With r2SCAN+U, we obtain for NiRuSbO<sub>6</sub> (P-31c) (at a temperature of 600 K) a cubic forces at classical thermal displacements percent of harmonic of 18, a four phonon percent of heat carrying phonons scattering of 9 and a tunnelling percent of conductivity of 8.

Calculations on SrVMoO<sub>6</sub> (P1) (at a temperature of 300 K) with r2SCAN+U yield a cubic forces at classical thermal displacements percent of harmonic of 16, a four phonon percent of heat carrying phonons scattering of 7 and a tunnelling percent of conductivity of 11.

With r2SCAN, we obtain for Ca<sub>2</sub>HfSnO<sub>6</sub> (P2<sub>1</sub>/c) (at a temperature of 300 K) a cubic forces at classical thermal displacements percent of harmonic of 15, a four phonon percent of heat carrying phonons scattering of 9 and a tunnelling percent of conductivity of 9.

With r2SCAN+rVV10, we obtain for Sr<sub>5</sub>Br<sub>8</sub>Cl<sub>2</sub> (P4/n) (at a temperature of 300 K) a cubic forces at classical thermal displacements percent of harmonic of 23, a four phonon percent of heat carrying phonons scattering of 8 and a tunnelling percent of conductivity of 33.

With r2SCAN+rVV10, we obtain for Mg<sub>3</sub>CdTe<sub>4</sub> (P-43m) (at a temperature of 300 K) a cubic forces at classical thermal displacements percent of harmonic of 23, a four phonon percent of heat carrying phonons scattering of 20 and a tunnelling percent of conductivity of 1.

With r2SCAN, we obtain for MgMnCr<sub>4</sub>Se<sub>8</sub> (F-43m) (at a temperature of 600 K) a cubic forces at classical thermal displacements percent of harmonic of 24, a four phonon percent of heat carrying phonons scattering of 9 and a tunnelling percent of conductivity of 4.

Calculations on MgGeF<sub>6</sub> (R-3) (at a temperature of 600 K) with r2SCAN yield a cubic forces at classical thermal displacements percent of harmonic of 22, a four phonon percent of heat carrying phonons scattering of 21 and a tunnelling percent of conductivity of 15.

Calculations on Sr3Si2B6O16 (P-1) (at 600 K) with r2SCAN yield a cubic forces at classical thermal displacements percent of harmonic of 17, a four phonon percent of heat carrying phonons scattering of 12 and a tunnelling percent of conductivity of 25.

With r2SCAN, we obtain for Cu<sub>3</sub>TaTeSe<sub>2</sub>S (Cm) (at a temperature of 300 K) a cubic forces at classical thermal displacements percent of harmonic of 19, a four phonon percent of heat carrying phonons scattering of 8 and a tunnelling percent of conductivity of 1.

With r2SCAN+rVV10, we obtain for SbAs<sub>2</sub>P (Pm) (at a temperature of 300 K) a cubic forces at classical thermal displacements percent of harmonic of 18, a four phonon percent of heat carrying phonons scattering of 17 and a tunnelling percent of conductivity of 0.00.

With r2SCAN+U, we obtain for Co<sub>2</sub>(TeO<sub>3</sub>)F<sub>2</sub> (Pnma) (at a temperature of 600 K) a cubic forces at classical thermal displacements percent of harmonic of 24, a four phonon percent of heat carrying phonons scattering of 10 and a tunnelling percent of conductivity of 26.

Calculations on CaGaF<sub>5</sub> (C2/c) (at a temperature of 300 K) with r2SCAN yield a cubic forces at classical thermal displacements percent of harmonic of 18, a four phonon percent of heat carrying phonons scattering of 32 and a tunnelling percent of conductivity of 25.

With r2SCAN, we obtain for Ba2MoO5 (Pna21) (at 600 K) a cubic forces at classical thermal displacements percent of harmonic of 22, a four phonon percent of heat carrying phonons scattering of 13 and a tunnelling percent of conductivity of 52.

Calculations on Ca<sub>4</sub>NiO<sub>6</sub> (R-3c) (at a temperature of 300 K) with r2SCAN+U yield a cubic forces at classical thermal displacements percent of harmonic of 15, a four phonon percent of heat carrying phonons scattering of 6 and a tunnelling percent of conductivity of 11.

With r2SCAN+rVV10, we obtain for Gd<sub>2</sub>SnI<sub>2</sub> (P-3m1) (at a temperature of 600 K) a cubic forces at classical thermal displacements percent of harmonic of 30, a four phonon percent of heat carrying phonons scattering of 17 and a tunnelling percent of conductivity of 4.

With r2SCAN, we obtain for NbV<sub>2</sub>Al (Fm-3m) (at a temperature of 600 K) a cubic forces at classical thermal displacements percent of harmonic of 14, a four phonon percent of heat carrying phonons scattering of 13 and a tunnelling percent of conductivity of 1.

Calculations on NbCl<sub>4</sub> (C2/m) (at a temperature of 600 K) with r2SCAN+rVV10 yield a cubic forces at classical thermal displacements percent of harmonic of 24, a four phonon percent of heat carrying phonons scattering of 31 and a tunnelling percent of conductivity of 15.

With r2SCAN, we obtain for hP12-WB<sub>2</sub> (at a temperature of 300 K) a cubic forces at classical thermal displacements percent of harmonic of 13, a four phonon percent of heat carrying phonons scattering of 3 and a tunnelling percent of conductivity of 0.00.

With r2SCAN, we obtain for Y<sub>2</sub>ZnO<sub>4</sub> (C2/m) (at a temperature of 300 K) a cubic forces at classical thermal displacements percent of harmonic of 15, a four phonon percent of heat carrying phonons scattering of 26 and a tunnelling percent of conductivity of 26.

Calculations on FeSc<sub>2</sub>SnO<sub>6</sub> (P1) (at a temperature of 300 K) with r2SCAN+U yield a cubic forces at classical thermal displacements percent of harmonic of 16, a four phonon percent of heat carrying phonons scattering of 4 and a tunnelling percent of conductivity of 4.

Calculations on Y<sub>3</sub>AlO<sub>6</sub> (R-3) (at a temperature of 300 K) with r2SCAN yield a cubic forces at classical thermal displacements percent of harmonic of 13, a four phonon percent of heat carrying phonons scattering of 2 and a tunnelling percent of conductivity of 5.

Calculations on KH<sub>2</sub>PO<sub>3</sub>S (Cm) (at a temperature of 300 K) with r2SCAN yield a cubic forces at classical thermal displacements percent of harmonic of 17, a four phonon percent of heat carrying phonons scattering of 26 and a tunnelling percent of conductivity of 21.

With r2SCAN, we obtain for YAl<sub>3</sub>O<sub>6</sub> (C2/c) (at a temperature of 300 K) a cubic forces at classical thermal displacements percent of harmonic of 13, a four phonon percent of heat carrying phonons scattering of 4 and a tunnelling percent of conductivity of 8.

With r2SCAN, we obtain for Cu2HfTeSeS (C2/m) (at 300 K) a cubic forces at classical thermal displacements percent of harmonic of 21, a four phonon percent of heat carrying phonons scattering of 9 and a tunnelling percent of conductivity of 4.

With r2SCAN, we obtain for K<sub>2</sub>Li<sub>14</sub>Pb<sub>3</sub>O<sub>14</sub> (Immm) (at a temperature of 300 K) a cubic forces at classical thermal displacements percent of harmonic of 20, a four phonon percent of heat carrying phonons scattering of 11 and a tunnelling percent of conductivity of 30.

Calculations on AgInCr<sub>4</sub>S<sub>8</sub> thiospinel (at a temperature of 600 K) with r2SCAN yield a cubic forces at classical thermal displacements percent of harmonic of 23, a four phonon percent of heat carrying phonons scattering of 13 and a tunnelling percent of conductivity of 7.

Calculations on ZnGeP<sub>2</sub> (P-4m2) (at a temperature of 300 K) with r2SCAN yield a cubic forces at classical thermal displacements percent of harmonic of 15, a four phonon percent of heat carrying phonons scattering of 11 and a tunnelling percent of conductivity of 0.00.

With r2SCAN, we obtain for Zr<sub>2</sub>FePdBi<sub>2</sub> (I-42d) (at a temperature of 300 K) a cubic forces at classical thermal displacements percent of harmonic of 13, a four phonon percent of heat carrying phonons scattering of 3 and a tunnelling percent of conductivity of 3.

Calculations on Er2SiO4S (Cmce) (at 300 K) with r2SCAN yield a cubic forces at classical thermal displacements percent of harmonic of 13, a four phonon percent of heat carrying phonons scattering of 5 and a tunnelling percent of conductivity of 12.

With r2SCAN, we obtain for tetragonal NdVO<sub>4</sub> (at a temperature of 300 K) a cubic forces at classical thermal displacements percent of harmonic of 14, a four phonon percent of heat carrying phonons scattering of 7 and a tunnelling percent of conductivity of 3.

With r2SCAN, we obtain for HfNH (F-43m) (at a temperature of 600 K) a cubic forces at classical thermal displacements percent of harmonic of 23, a four phonon percent of heat carrying phonons scattering of 14 and a tunnelling percent of conductivity of 2.

With r2SCAN+rVV10, we obtain for Y<sub>2</sub>CBr<sub>2</sub> (R-3m) (at a temperature of 600 K) a cubic forces at classical thermal displacements percent of harmonic of 24, a four phonon percent of heat carrying phonons scattering of 10 and a tunnelling percent of conductivity of 5.